DFT-r2SCAN gives BeMgH2F2 [C2] a frequency of the highest optical mode at Γ in the computed cell of 1872 cm⁻¹.